Crystal, Space group, Functional, ΔEf [eV/atom]
Ga7MgSr2, C222, PET-MAD-S 1.6 (machine-learned potential), -0.48